Simulation summary

Within HSE06 with spin-orbit coupling, HgO (P41) is found to have a share of Rashba's pattern in the conduction edge's spins in HSE06 of 0.00 %, a share of the conduction edge's spins on one axis in HSE06 of 89 %, an overall share of the conduction edge's spins on one axis in HSE06 of 89 %, a valley splitting of the valence edge in HSE06 of 0.000 meV and an excess of the least direct gap over the band gap with spin-orbit coupling in HSE06 of 0.27 eV.
Within HSE06 with spin-orbit coupling, YBiB15C11N15H26Te3 (P1) is found to have a share of Rashba's pattern in the conduction edge's spins in HSE06 of 100 %, a share of the conduction edge's spins on one axis in HSE06 of 52 %, an overall share of the conduction edge's spins on one axis in HSE06 of 52 %, a valley splitting of the valence edge in HSE06 of 0.000 meV and an excess of the least direct gap over the band gap with spin-orbit coupling in HSE06 of 0.02 eV.
Tl2O (P63mc) was studied in HSE06 with spin-orbit coupling, where its share of Rashba's pattern in the conduction edge's spins in HSE06 equals 0.00 %.